Relaxed structures from a DFT study of these cases:
- an O vacancy with added F near the interface of amorphous Al2O3 on bixbyite In2O3(001)
- an O vacancy near the interface of amorphous Al2O3 on bixbyite In2O3(001)

They can include metastable forms and reference structures, such as a clean host or a free molecule. Learned potentials proposed many of the starting structures, and made any amorphous part.

A periodic cell (Al44FIn48O137, charge +1), relaxed in r2SCAN:
230
Lattice="10.1571 0 0 0 10.1571 0 0 0 26.5713" pbc="T T T"
O 6.907 1.129 0.001
O 8.798 6.309 0.019
O 9.438 3.274 0.1
O 6.441 4.021 0.123
O 1.923 4.541 0.228
O 3.94 9.438 0.33
In 2.662 7.799 0.975
In 7.587 7.752 1.137
In 0.119 9.775 1.087
In 7.783 2.669 1.218
In 2.705 2.849 1.201
In 0.069 4.935 1.177
In 5.26 0.564 1.306
In 5.347 5.455 1.287
O 9.296 1.214 2.097
O 4.181 4.053 2.228
O 1.191 6.451 2.153
O 6.305 9.088 2.152
O 3.994 6.808 2.333
O 1.691 9.199 2.403
O 3.612 1.369 2.523
O 6.789 6.343 2.534
O 9.044 8.629 2.483
O 1.338 3.645 2.649
O 8.697 4.112 2.55
O 6.463 1.724 2.679
In 2.643 5.262 3.339
In 7.814 0.1 3.364
In 9.96 2.673 3.711
In 0.467 7.765 3.681
In 5.508 7.765 3.695
In 4.876 2.694 3.79
In 2.637 0.17 3.996
In 7.771 5.233 4.106
O 1.334 1.718 4.838
O 6.416 3.683 4.842
O 9.09 6.816 4.82
O 3.979 8.736 4.751
O 8.728 1.272 4.876
O 3.63 4.147 4.91
O 1.713 6.365 4.892
O 6.77 9.188 4.875
O 6.3 6.444 5.25
O 1.232 9.122 5.21
O 4.072 1.337 5.273
O 9.195 4.032 5.289
In 0.14 0.501 6.245
In 2.667 2.71 6.249
In 2.657 7.789 6.232
In 7.739 7.782 6.24
In 5.207 9.975 6.225
In 7.758 2.7 6.252
In 5.203 4.905 6.265
In 0.141 5.59 6.25
O 6.318 1.369 7.186
O 1.257 4.053 7.217
O 4.083 6.449 7.201
O 9.171 9.122 7.185
O 3.626 9.215 7.546
O 1.704 1.282 7.587
O 6.785 4.134 7.568
O 8.717 6.365 7.565
O 6.393 8.759 7.635
O 9.102 1.73 7.65
O 4.012 3.668 7.677
O 1.324 6.826 7.655
In 7.739 0.171 8.418
In 2.67 5.251 8.449
In 0.487 2.706 8.778
In 5.559 2.711 8.793
In 4.852 7.799 8.765
In 9.939 7.792 8.778
In 2.668 0.172 9.118
In 7.759 5.252 9.108
O 6.408 6.833 9.841
O 6.781 1.288 9.949
O 4.005 1.737 9.93
O 9.105 3.67 9.871
O 1.321 8.766 9.891
O 8.713 9.221 9.944
O 1.706 4.13 9.989
O 3.626 6.389 9.968
O 6.361 4.069 10.313
O 9.184 6.442 10.339
O 4.083 9.159 10.32
O 1.242 1.37 10.362
In 5.187 0.538 11.334
In 7.78 2.716 11.288
In 0.133 4.885 11.305
In 5.244 5.614 11.287
In 2.675 7.828 11.304
In 7.717 7.802 11.287
In 0.111 10.004 11.315
In 2.674 2.684 11.352
O 4.135 4.037 12.165
O 6.275 9.14 12.243
O 1.229 6.436 12.331
O 9.17 1.377 12.381
O 6.418 1.821 12.642
O 8.752 4.124 12.643
O 6.798 6.372 12.61
O 4.025 6.885 12.684
O 9.085 8.775 12.651
O 1.677 9.196 12.662
O 3.627 1.307 12.844
O 1.355 3.656 12.755
In 7.665 0.139 13.441
In 2.731 5.275 13.367
In 0.393 7.74 13.791
In 4.923 2.745 13.86
In 9.99 2.735 13.919
In 5.513 7.756 13.931
In 7.877 5.323 14.148
In 2.575 0.063 14.276
O 3.836 4.273 14.804
O 8.921 6.989 14.886
O 6.971 8.974 14.903
O 4.16 9.038 15.018
O 1.078 1.415 15.062
O 6.724 3.588 15.084
O 8.691 1.135 15.204
O 5.817 1.25 15.21
O 2.123 6.291 15.223
O 9.343 4.173 15.347
O 6.123 6.178 15.265
O 1.114 8.901 15.434
Al 7.267 2.02 15.782
Al 7.992 8.076 15.957
Al 4.797 0.14 16.091
Al 10.143 0.174 16.074
Al 6.032 4.761 16.245
O 3.365 1.175 16.259
Al 3.063 4.95 16.264
O 1.615 3.882 16.419
Al 1.694 7.347 16.621
Al 1.932 2.097 16.699
Al 0.075 4.798 16.713
O 9.146 9.06 16.921
O 4.641 4.112 17.109
O 0.148 6.53 17.204
O 7.452 4.895 17.401
O 7.065 7.614 17.385
O 0.65 1.078 17.497
O 7.322 2.078 17.556
O 2.884 6.159 17.604
O 5.586 9.915 17.603
O 1.493 8.544 17.989
O 9.774 3.966 18.315
Al 9.899 8.104 18.337
Al 8.011 3.5 18.402
Al 7.591 6.326 18.42
O 2.481 2.778 18.458
Al 4.191 3.221 18.54
Al 5.88 8.319 18.594
Al 6.555 0.828 18.701
O 4.176 7.996 18.992
Al 0.781 0.667 19.214
Al 1.108 3.573 19.33
Al 2.629 8.728 19.311
O 5.061 1.86 19.398
Al 3.38 6.235 19.356
O 6.252 6.624 19.474
O 8.924 6.924 19.454
O 4.317 4.589 19.642
O 6.848 9.436 19.612
O 9.769 9.5 19.593
O 2.494 0.274 19.741
O 6.956 3.922 19.739
O 7.778 1.477 20.04
O 0.318 2.144 20.08
O 1.917 4.873 20.236
O 2.099 7.337 20.235
Al 5.941 5.308 20.611
Al 8.284 9.776 20.657
Al 3.918 1.035 20.756
Al 6.437 2.554 20.876
O 4.249 6.263 21.231
Al 8.566 6.737 21.246
Al 9.156 2.23 21.361
Al 3.63 4.282 21.391
O 3.057 2.501 21.509
Al 1.659 6.224 21.568
O 5.517 1.21 21.714
O 5.404 3.944 21.796
O 7.323 5.622 21.796
O 7.912 8.324 21.798
O 3.715 9.523 21.799
O 9.188 0.532 21.972
O 10.073 6.138 21.993
O 7.695 2.871 22.11
O 0.049 3.414 22.245
Al 3.981 7.74 22.207
Al 1.693 2.914 22.728
O 2.389 4.719 22.68
O 2.371 7.387 22.828
Al 6.895 4.154 23.046
O 1.464 1.095 23.063
Al 2.91 0.089 23.192
Al 6.986 8.198 23.35
Al 10.096 0.213 23.436
Al 5.761 1.151 23.447
Al 10.137 4.953 23.356
O 5.25 7.63 23.477
O 0.106 8.727 24
O 6.863 9.933 23.984
O 4.133 0.966 24.106
O 6.206 2.676 24.184
O 6.221 5.27 24.238
O 8.638 4.409 24.277
O 1.094 3.556 24.436
O 8.022 7.224 24.397
Al 1.765 7.794 24.501
O 0.732 6.144 24.601
O 2.575 9.371 24.633
O 9.237 1.25 24.688
Al 4.852 6.297 24.846
Al 9.624 2.986 25.007
O 4.034 4.545 25.141
Al 2.258 5.029 25.15
Al 9.525 7.676 25.349
Al 7.846 0.307 25.394
Al 7.527 5.715 25.352
O 3.124 6.791 25.395
Al 5.242 3.284 25.532
Al 3.356 0.441 25.719
O 6.021 6.699 26.266
O 8.601 9.097 26.255
O 4.203 2.027 26.419
O 0.902 8.157 26.355
F 1.782 1.053 26.516

A periodic cell (Al44FIn48O137, net moment 1 μB), relaxed in r2SCAN:
230
Lattice="10.1571 0 0 0 10.1571 0 0 0 26.5713" pbc="T T T"
F 1.347 1.156 0.033
O 6.502 3.959 0.154
O 1.911 4.487 0.156
O 3.933 9.368 0.321
In 2.628 7.708 0.948
In 0.076 4.928 1.071
In 7.84 2.651 1.176
In 2.761 2.862 1.196
In 5.314 5.39 1.206
In 7.561 7.684 1.153
In 0.084 9.694 1.153
In 5.258 0.519 1.324
O 9.273 1.186 2.089
O 1.173 6.413 2.13
O 6.296 9.049 2.15
O 4.211 4.004 2.239
O 3.98 6.749 2.293
O 1.698 9.141 2.377
O 3.612 1.331 2.495
O 8.742 4.106 2.489
O 6.752 6.275 2.513
O 9.017 8.57 2.511
O 1.361 3.62 2.623
O 6.474 1.698 2.654
In 2.643 5.226 3.337
In 7.797 0.083 3.377
In 9.978 2.66 3.689
In 0.468 7.713 3.69
In 5.489 7.71 3.683
In 4.899 2.66 3.792
In 2.637 0.139 3.982
In 7.778 5.199 4.069
O 3.972 8.704 4.738
O 1.343 1.694 4.825
O 6.433 3.658 4.837
O 9.086 6.779 4.822
O 8.738 1.253 4.872
O 3.642 4.122 4.909
O 1.716 6.333 4.89
O 6.759 9.157 4.871
O 6.307 6.415 5.239
O 1.23 9.096 5.196
O 4.075 1.31 5.259
O 9.207 4.008 5.262
In 0.144 0.481 6.235
In 2.674 2.691 6.241
In 7.77 2.684 6.246
In 0.14 5.562 6.25
In 2.66 7.769 6.228
In 7.739 7.758 6.232
In 5.211 9.954 6.217
In 5.212 4.888 6.258
O 6.319 1.354 7.185
O 1.262 4.036 7.223
O 4.092 6.435 7.206
O 9.174 9.106 7.184
O 3.631 9.202 7.545
O 1.707 1.269 7.585
O 6.796 4.12 7.571
O 8.725 6.351 7.571
O 6.401 8.743 7.636
O 9.108 1.719 7.653
O 4.016 3.654 7.679
O 1.331 6.809 7.658
In 7.742 0.159 8.411
In 2.68 5.24 8.449
In 0.491 2.699 8.775
In 5.57 2.705 8.787
In 4.857 7.791 8.762
In 9.948 7.785 8.772
In 2.678 0.17 9.113
In 7.764 5.249 9.108
O 4.012 1.744 9.944
O 9.119 3.675 9.883
O 6.416 6.834 9.851
O 1.327 8.765 9.897
O 8.72 9.221 9.949
O 6.795 1.288 9.95
O 1.712 4.134 10.003
O 3.633 6.384 9.982
O 6.365 4.071 10.325
O 9.193 6.445 10.349
O 4.089 9.16 10.324
O 1.253 1.373 10.366
In 5.197 0.543 11.325
In 7.795 2.724 11.283
In 0.147 4.897 11.312
In 5.256 5.625 11.293
In 2.681 7.832 11.304
In 7.728 7.804 11.287
In 0.117 10.008 11.305
In 2.676 2.695 11.355
O 4.137 4.057 12.187
O 6.282 9.149 12.242
O 9.193 1.391 12.389
O 1.239 6.447 12.356
O 6.43 1.831 12.633
O 6.809 6.385 12.627
O 8.77 4.136 12.665
O 4.031 6.904 12.701
O 9.095 8.782 12.66
O 1.681 9.21 12.67
O 1.38 3.672 12.788
O 3.626 1.336 12.864
In 7.682 0.157 13.42
In 2.744 5.298 13.397
In 4.939 2.789 13.83
In 0.408 7.763 13.806
In 9.998 2.759 13.933
In 5.513 7.786 13.932
In 7.9 5.347 14.165
In 2.553 0.102 14.273
O 3.929 4.367 14.842
O 8.944 7.009 14.916
O 6.975 9.008 14.883
O 4.152 9.102 15.023
O 1.082 1.458 15.114
O 6.742 3.62 15.059
O 8.693 1.156 15.203
O 5.804 1.316 15.188
O 6.142 6.217 15.281
O 2.125 6.324 15.253
O 9.376 4.192 15.386
O 1.115 8.945 15.45
Al 7.271 2.052 15.768
Al 7.99 8.11 15.935
Al 4.771 0.23 16.067
Al 10.14 0.215 16.102
Al 5.995 4.764 16.21
O 3.356 1.244 16.338
Al 3.107 5.01 16.296
O 1.662 3.941 16.458
Al 1.729 7.392 16.651
Al 1.91 2.146 16.761
Al 0.105 4.826 16.755
O 9.128 9.091 16.92
O 4.647 4.125 17.163
O 0.201 6.552 17.257
O 7.459 4.909 17.358
O 7.039 7.665 17.35
O 0.605 1.133 17.55
O 7.346 2.124 17.536
O 5.649 10.014 17.517
O 3.054 6.28 17.594
O 1.449 8.596 17.996
Al 9.852 8.134 18.324
Al 8.028 3.539 18.393
O 9.8 4.006 18.378
Al 7.448 6.333 18.371
O 2.419 2.829 18.537
Al 5.871 8.466 18.461
Al 4.144 3.239 18.582
Al 6.555 0.894 18.683
O 4.199 8.242 18.953
O 5.935 6.506 19.23
Al 0.736 0.72 19.275
Al 3.82 6.429 19.285
Al 2.588 8.77 19.303
O 5.021 1.851 19.366
O 8.765 6.972 19.409
Al 1.093 3.604 19.473
O 6.836 9.451 19.558
O 9.743 9.519 19.625
O 6.923 3.946 19.693
O 4.201 4.586 19.711
O 2.436 0.299 19.77
O 7.733 1.478 20.008
O 2.204 7.258 20.111
O 0.282 2.186 20.208
O 1.818 4.719 20.649
Al 5.898 5.287 20.595
Al 8.225 9.872 20.641
Al 3.953 1.013 20.739
Al 6.504 2.584 20.874
O 4.381 6.342 21.204
Al 8.499 6.828 21.21
Al 1.562 6.326 21.442
O 3.108 2.413 21.54
Al 3.62 4.217 21.491
Al 9.299 2.288 21.613
O 5.59 1.202 21.675
O 7.256 5.724 21.684
O 3.74 9.473 21.724
O 5.442 3.927 21.771
O 7.856 8.407 21.774
O 10 6.182 21.927
O 9.136 0.553 22.029
O 7.775 2.983 22.075
Al 4.013 7.725 22.208
O 0.203 3.388 22.582
O 2.361 7.325 22.748
O 1.464 0.92 22.922
Al 1.887 2.792 22.908
Al 6.904 4.231 23.064
O 2.797 4.442 23.081
Al 2.918 10.137 23.128
Al 9.937 4.995 23.338
Al 6.934 8.297 23.33
Al 10.13 0.053 23.393
Al 5.809 1.185 23.403
O 5.214 7.763 23.52
O 0.121 8.552 23.934
O 4.198 0.828 24.008
O 6.923 10.015 23.97
O 6.168 2.72 24.146
O 8.415 4.692 24.106
O 6.099 5.383 24.144
O 7.957 7.373 24.397
O 0.877 5.835 24.47
Al 1.752 7.645 24.485
O 2.545 9.319 24.61
O 1.685 2.941 24.693
O 9.452 1.017 24.784
Al 4.843 6.343 24.909
Al 2.409 4.769 25.007
Al 7.492 5.8 25.226
O 3.14 6.764 25.333
Al 7.89 0.322 25.407
Al 9.444 7.754 25.383
Al 0.332 2.27 25.548
O 4.19 4.565 25.536
Al 3.552 0.29 25.598
Al 5.316 3.198 25.611
O 6.053 6.719 26.268
O 0.883 8.046 26.285
O 8.587 9.11 26.314
O 4.172 1.892 26.358
O 6.876 1.148 26.519
O 9.497 3.227 26.545
O 8.795 6.323 26.504

A periodic cell (Al44FIn48O137, charge +1), relaxed in r2SCAN:
230
Lattice="10.1571 0 0 0 10.1571 0 0 0 26.5713" pbc="T T T"
O 6.649 4.167 0.026
O 3.714 9.597 0.195
F 1.25 1.256 0.428
In 2.623 7.894 0.938
In 0.063 4.861 0.971
In 7.812 2.681 1.132
In 2.874 2.896 1.076
In 5.25 5.46 1.138
In 7.542 7.723 1.14
In 0.019 9.736 1.145
In 5.229 0.549 1.168
O 1.195 6.372 1.992
O 9.211 1.206 2.118
O 6.234 9.094 2.097
O 4.205 4.067 2.238
O 3.942 6.836 2.239
O 1.375 3.65 2.44
O 1.626 9.156 2.391
O 3.617 1.36 2.461
O 8.738 4.118 2.461
O 6.709 6.3 2.481
O 8.978 8.589 2.509
O 6.424 1.744 2.581
In 7.73 0.14 3.344
In 2.624 5.24 3.284
In 9.977 2.683 3.617
In 0.446 7.703 3.627
In 5.468 7.744 3.644
In 4.873 2.669 3.754
In 2.621 0.176 3.944
In 7.749 5.21 4.025
O 3.948 8.724 4.706
O 8.712 1.279 4.849
O 1.323 1.739 4.77
O 6.407 3.671 4.809
O 1.687 6.354 4.819
O 9.067 6.787 4.781
O 6.73 9.178 4.835
O 3.605 4.138 4.878
O 4.05 1.324 5.237
O 9.195 4.023 5.214
O 6.283 6.433 5.204
O 1.21 9.119 5.158
In 0.117 0.5 6.192
In 2.653 2.707 6.218
In 7.757 2.7 6.215
In 5.191 4.898 6.228
In 0.113 5.574 6.216
In 2.633 7.79 6.19
In 7.72 7.772 6.197
In 5.187 9.966 6.198
O 9.152 9.118 7.149
O 6.305 1.363 7.156
O 1.24 4.051 7.194
O 4.062 6.446 7.167
O 1.688 1.276 7.547
O 6.779 4.131 7.542
O 8.701 6.36 7.539
O 3.609 9.208 7.518
O 9.093 1.731 7.624
O 1.304 6.821 7.606
O 6.378 8.748 7.603
O 4.002 3.664 7.65
In 7.727 0.167 8.389
In 2.658 5.251 8.425
In 4.839 7.793 8.741
In 9.926 7.791 8.749
In 0.475 2.702 8.757
In 5.555 2.71 8.77
In 2.656 0.172 9.092
In 7.75 5.251 9.091
O 6.399 6.836 9.831
O 6.778 1.29 9.926
O 3.996 1.74 9.917
O 9.101 3.671 9.867
O 1.313 8.758 9.874
O 8.704 9.219 9.922
O 1.695 4.131 9.974
O 3.616 6.388 9.952
O 1.236 1.367 10.338
O 6.354 4.072 10.3
O 9.181 6.439 10.319
O 4.072 9.16 10.299
In 5.182 0.538 11.316
In 2.665 2.689 11.34
In 7.782 2.72 11.279
In 0.13 4.889 11.305
In 5.242 5.622 11.283
In 2.669 7.83 11.296
In 7.713 7.798 11.279
In 0.103 10.001 11.297
O 4.123 4.05 12.163
O 6.271 9.144 12.232
O 1.228 6.44 12.34
O 9.179 1.381 12.381
O 6.414 1.823 12.615
O 6.799 6.373 12.618
O 9.085 8.768 12.639
O 8.759 4.126 12.659
O 4.021 6.894 12.685
O 1.671 9.206 12.657
O 3.61 1.324 12.845
O 1.358 3.657 12.762
In 7.668 0.141 13.427
In 2.728 5.283 13.389
In 4.929 2.77 13.83
In 0.399 7.755 13.803
In 9.995 2.741 13.943
In 5.506 7.76 13.94
In 7.892 5.328 14.171
In 2.543 0.089 14.279
O 3.878 4.306 14.82
O 8.942 6.991 14.911
O 6.98 8.97 14.883
O 4.149 9.092 15.011
O 1.079 1.441 15.137
O 6.739 3.598 15.061
O 8.691 1.133 15.2
O 5.806 1.286 15.174
O 2.123 6.3 15.246
O 6.129 6.175 15.286
O 9.377 4.17 15.396
O 1.103 8.93 15.447
Al 7.269 2.03 15.768
Al 7.997 8.085 15.95
Al 4.771 0.21 16.072
Al 10.141 0.198 16.13
Al 6.033 4.734 16.251
Al 3.104 4.968 16.287
O 3.359 1.225 16.359
O 1.657 3.909 16.477
Al 1.72 7.348 16.658
Al 1.908 2.123 16.793
Al 0.099 4.787 16.786
O 9.126 9.073 16.943
O 4.653 4.096 17.16
O 0.19 6.519 17.269
O 7.492 4.864 17.389
O 7.055 7.615 17.367
O 7.342 2.107 17.529
O 5.67 9.974 17.508
O 0.606 1.115 17.594
O 3.051 6.23 17.587
O 1.458 8.558 17.995
Al 9.859 8.124 18.348
Al 8.056 3.476 18.44
O 9.828 3.973 18.433
Al 7.467 6.29 18.402
Al 5.893 8.441 18.467
O 2.418 2.819 18.575
Al 4.153 3.202 18.588
Al 6.563 0.868 18.679
O 4.217 8.182 18.94
Al 0.767 0.723 19.339
O 5.025 1.801 19.337
Al 3.836 6.368 19.259
O 5.942 6.461 19.255
Al 2.612 8.739 19.292
O 8.778 6.94 19.443
Al 1.123 3.585 19.547
O 6.854 9.429 19.569
O 6.945 3.936 19.72
O 4.202 4.535 19.733
O 9.773 9.511 19.661
O 2.476 0.271 19.756
O 7.762 1.472 19.963
O 2.221 7.194 20.076
O 0.324 2.192 20.326
Al 5.894 5.237 20.607
Al 4.033 0.979 20.719
Al 8.247 9.884 20.658
O 1.854 4.65 20.818
Al 6.618 2.566 20.907
Al 8.495 6.789 21.24
O 4.38 6.231 21.261
Al 1.538 6.32 21.416
O 3.188 2.352 21.576
Al 3.641 4.153 21.58
O 3.84 9.384 21.625
O 5.693 1.179 21.666
O 7.212 5.731 21.746
Al 9.437 2.268 21.805
O 5.484 3.883 21.801
O 7.909 8.39 21.781
O 9.992 6.08 21.941
O 9.102 0.548 22.106
O 7.905 3.049 22.073
Al 4.052 7.673 22.156
O 1.484 0.711 22.616
O 2.38 7.285 22.703
O 0.352 3.24 22.95
Al 2.954 10.004 23.011
Al 2.062 2.509 23.052
Al 6.912 4.257 23.062
O 2.92 4.168 23.349
Al 7.027 8.326 23.337
Al 0.044 0.006 23.411
Al 5.838 1.159 23.411
Al 9.964 4.947 23.41
O 5.283 7.795 23.466
O 4.222 0.742 23.887
O 0.07 8.475 23.905
O 6.993 10.023 23.989
O 6.194 2.719 24.125
O 8.391 4.715 24.115
O 5.959 5.273 24.281
O 7.903 7.3 24.442
Al 1.728 7.66 24.435
O 0.933 5.846 24.464
O 2.507 9.28 24.504
O 9.603 0.982 24.846
O 2.05 1.871 24.767
Al 4.97 6.639 24.849
Al 2.562 4.951 24.998
O 3.206 6.73 25.202
Al 7.993 0.366 25.392
Al 3.289 0.588 25.428
Al 7.461 5.671 25.353
Al 9.422 7.715 25.38
Al 5.37 3.386 25.533
Al 0.542 2.326 25.649
O 4.101 4.566 25.966
O 1.608 3.929 26.196
O 0.903 8.036 26.244
O 4.317 1.982 26.3
O 6.039 6.863 26.282
O 8.603 9.095 26.31
O 6.957 1.147 26.514
O 9.409 3.184 26.465
O 8.802 6.306 26.535

A periodic cell (Al44FIn48O137, charge +1), relaxed in r2SCAN:
230
Lattice="10.1571 0 0 0 10.1571 0 0 0 26.5713" pbc="T T T"
F 1.32 1.162 0.071
O 6.484 3.936 0.182
O 1.909 4.486 0.167
O 3.93 9.364 0.334
In 2.627 7.7 0.939
In 0.067 4.923 1.062
In 7.55 7.678 1.149
In 7.835 2.64 1.179
In 2.755 2.853 1.19
In 5.296 5.382 1.196
In 0.078 9.683 1.152
In 5.256 0.517 1.325
O 9.268 1.174 2.099
O 1.167 6.403 2.133
O 4.196 4.002 2.245
O 6.291 9.044 2.156
O 3.97 6.744 2.3
O 1.691 9.133 2.385
O 3.606 1.326 2.501
O 8.737 4.097 2.495
O 6.739 6.268 2.514
O 9.01 8.562 2.517
O 1.356 3.605 2.626
O 6.466 1.688 2.667
In 2.632 5.215 3.331
In 7.792 0.074 3.376
In 9.971 2.652 3.688
In 0.465 7.705 3.686
In 5.485 7.702 3.678
In 4.889 2.656 3.79
In 2.631 0.133 3.981
In 7.77 5.192 4.066
O 3.97 8.696 4.734
O 1.335 1.686 4.825
O 6.424 3.653 4.835
O 9.081 6.771 4.819
O 8.731 1.247 4.871
O 3.633 4.115 4.91
O 1.712 6.327 4.886
O 6.754 9.148 4.87
O 6.3 6.409 5.237
O 1.227 9.089 5.196
O 4.067 1.301 5.258
O 9.197 4.003 5.263
In 0.139 0.477 6.235
In 2.667 2.684 6.24
In 7.764 2.678 6.244
In 0.133 5.557 6.248
In 2.655 7.761 6.226
In 7.733 7.751 6.231
In 5.206 9.945 6.215
In 5.206 4.879 6.257
O 6.315 1.347 7.176
O 1.257 4.03 7.215
O 4.085 6.428 7.199
O 9.166 9.1 7.175
O 3.623 9.195 7.538
O 1.702 1.263 7.58
O 9.104 1.713 7.647
O 6.791 4.114 7.565
O 8.717 6.345 7.565
O 1.321 6.803 7.649
O 6.393 8.736 7.63
O 4.012 3.647 7.673
In 7.736 0.153 8.409
In 2.674 5.235 8.447
In 0.486 2.693 8.776
In 5.565 2.699 8.788
In 4.85 7.785 8.763
In 9.941 7.779 8.772
In 2.672 0.164 9.113
In 7.757 5.244 9.109
O 6.411 6.829 9.844
O 6.788 1.284 9.94
O 4.005 1.736 9.933
O 9.112 3.669 9.874
O 1.323 8.758 9.887
O 8.717 9.213 9.939
O 1.704 4.126 9.991
O 3.626 6.382 9.97
O 6.359 4.067 10.315
O 9.188 6.437 10.338
O 4.084 9.156 10.315
O 1.247 1.366 10.357
In 5.189 0.54 11.328
In 7.789 2.721 11.283
In 0.14 4.89 11.313
In 5.251 5.621 11.294
In 2.676 7.828 11.305
In 7.724 7.799 11.289
In 0.113 10.002 11.308
In 2.672 2.689 11.353
O 4.129 4.052 12.174
O 6.279 9.146 12.232
O 1.234 6.443 12.344
O 9.184 1.386 12.377
O 6.42 1.829 12.622
O 6.805 6.378 12.619
O 8.761 4.132 12.656
O 4.028 6.897 12.69
O 9.094 8.776 12.651
O 1.681 9.208 12.661
O 1.368 3.666 12.771
O 3.621 1.33 12.85
In 7.675 0.154 13.421
In 2.735 5.292 13.394
In 4.933 2.782 13.834
In 0.409 7.758 13.808
In 9.992 2.754 13.934
In 5.508 7.776 13.935
In 7.894 5.34 14.166
In 2.55 0.1 14.276
O 3.903 4.344 14.83
O 8.94 7.004 14.905
O 6.975 8.996 14.875
O 4.153 9.097 15.01
O 1.077 1.457 15.106
O 6.737 3.613 15.058
O 8.69 1.154 15.194
O 5.808 1.303 15.176
O 2.123 6.324 15.243
O 6.131 6.201 15.272
O 9.373 4.191 15.379
O 1.112 8.946 15.441
Al 7.269 2.046 15.769
Al 7.993 8.106 15.933
Al 4.772 0.223 16.061
Al 10.14 0.212 16.1
Al 6.007 4.758 16.222
O 3.353 1.237 16.316
Al 3.105 5.001 16.292
O 1.657 3.937 16.454
Al 1.729 7.381 16.653
Al 1.911 2.145 16.758
Al 0.1 4.82 16.756
O 9.127 9.089 16.917
O 4.646 4.12 17.156
O 0.196 6.548 17.251
O 7.04 7.656 17.345
O 7.466 4.903 17.361
O 0.609 1.13 17.546
O 7.344 2.122 17.535
O 5.65 10.01 17.512
O 3.051 6.272 17.589
O 1.45 8.591 17.99
Al 9.853 8.133 18.323
Al 8.032 3.53 18.401
O 9.802 4.001 18.381
Al 7.453 6.329 18.373
O 2.423 2.827 18.534
Al 5.874 8.462 18.457
Al 4.147 3.238 18.582
Al 6.554 0.89 18.682
O 4.2 8.236 18.947
O 5.939 6.503 19.232
Al 0.739 0.72 19.274
Al 3.822 6.424 19.282
Al 2.59 8.768 19.296
O 5.022 1.849 19.365
O 8.768 6.97 19.411
Al 1.098 3.601 19.476
O 6.839 9.448 19.554
O 9.745 9.519 19.623
O 6.926 3.946 19.698
O 4.203 4.583 19.712
O 2.439 0.295 19.769
O 7.736 1.478 20.007
O 2.207 7.258 20.109
O 0.287 2.184 20.213
Al 5.899 5.285 20.597
Al 8.227 9.87 20.638
Al 3.953 1.011 20.737
O 1.823 4.714 20.663
Al 6.507 2.582 20.875
O 4.382 6.337 21.207
Al 8.498 6.825 21.211
Al 1.559 6.328 21.436
O 3.109 2.407 21.548
Al 3.621 4.214 21.498
Al 9.302 2.285 21.616
O 5.592 1.2 21.675
O 7.254 5.723 21.695
O 3.742 9.468 21.729
O 5.444 3.925 21.777
O 7.856 8.405 21.776
O 10.001 6.182 21.933
O 9.136 0.55 22.033
O 7.777 2.979 22.081
Al 4.014 7.721 22.206
O 0.206 3.382 22.596
O 2.365 7.313 22.752
O 1.464 0.916 22.935
Al 1.89 2.783 22.917
Al 6.905 4.234 23.062
O 2.808 4.427 23.103
Al 2.922 10.135 23.129
Al 9.942 4.994 23.339
Al 6.932 8.295 23.328
Al 10.129 0.047 23.395
Al 5.811 1.185 23.401
O 5.211 7.754 23.527
O 0.127 8.546 23.945
O 4.204 0.824 24.013
O 6.919 10.01 23.976
O 8.419 4.696 24.11
O 6.171 2.715 24.156
O 6.096 5.373 24.162
O 7.954 7.378 24.406
O 0.88 5.834 24.483
Al 1.756 7.64 24.48
O 2.549 9.313 24.615
O 1.685 2.93 24.71
O 9.449 1.004 24.795
Al 4.843 6.354 24.909
Al 2.407 4.754 25.011
Al 7.496 5.804 25.22
Al 7.883 0.313 25.409
O 3.141 6.776 25.36
Al 9.445 7.754 25.387
Al 3.563 0.276 25.595
Al 0.321 2.264 25.55
Al 5.312 3.198 25.612
O 4.187 4.57 25.564
O 6.055 6.719 26.279
O 0.875 8.059 26.308
O 8.581 9.104 26.326
O 4.167 1.884 26.366
O 6.877 1.13 26.536
O 8.794 6.319 26.512
O 9.487 3.221 26.552
